{"compound": "PbO2", "space_group": "C2/m", "method": "r2SCAN", "cell parameter a [Å]": 15.58, "lattice parameter b [Å]": 3.396, "unit cell dimension c [Å]": 5.018, "density [g/cm3]": 9.011, "nearest-neighbor distance averaged over all atoms [Å]": 2.164, "interaxial angle β in the conventional cell [degrees]": 95.16, "measured": "PbO2 (phase not stated): density = 9375 kg/m³ (tetragonal)"}
{"compound": "GeMg4Pd2Sn", "space_group": "P-6m2", "method": "PET-MAD-S 1.6 (machine-learned potential)", "formation enthalpy [eV/atom]": -0.43}
{"compound": "As3Ga5P2", "space_group": "I-4m2", "system": "constrained to the In5P2As3 lattice", "method": "r2SCAN", "nearest-neighbor distance averaged over all atoms [Å]": 2.604, "Ga-site bond length averaged over the 4 nearest neighbours [Å]": 2.610}
{"compound": "N2ScY2", "space_group": "Cm", "method": "PET-OMat-S (machine-learned potential)", "volume per atom [A^3/atom]": 17.1}
{"compound": "Cd3Hg4Mg4Zn", "space_group": "P-43m", "method": "HSEsol", "computed band gap Eg [eV]": 0.00}
{"compound": "Cd4STe4Zn", "space_group": "Cm", "method": "r2SCAN", "cell parameter a [Å]": 14.81, "lattice parameter b [Å]": 4.476, "unit cell dimension c [Å]": 10.93, "density [g/cm3]": 5.561, "nearest-neighbor distance averaged over all atoms [Å]": 2.649, "interaxial angle β in the conventional cell [degrees]": 119.3}
{"compound": "AsGa2N", "space_group": "P3m1", "system": "biaxial ε∥ = +1%, (0001) plane", "method": "HSE06", "computed band gap Eg [eV]": 0.00}
{"compound": "AlIn2N4Y", "space_group": "I-4", "method": "r2SCAN", "remark": "doubtful", "direction-averaged hole mass mh (harmonic mean) [mₑ]": 2.127}
{"compound": "CuIr2Mg6", "space_group": "P-3m1", "method": "PET-OMAD-S (machine-learned potential)", "remark": "without LO-TO splitting", "highest optical phonon frequency at Γ [cm-1]": 343}
{"compound": "Al3Rh2W", "space_group": "P4/mmm", "method": "PBEsol+DMFT", "largest local d moment surviving at long times in the paramagnet [μB]": 0.045, "largest instantaneous d-shell magnetic moment [μB]": 1.106, "quasiparticle mass renormalisation": 1.033}
{"compound": "AuPdTi4", "space_group": "Cmmm", "method": "PBEsol", "computed band gap Eg [eV]": 0.00}
{"compound": "Hf3Mo2Pt2Ti", "space_group": "I4mm", "method": "r2SCAN", "formation enthalpy [eV/atom]": -0.66}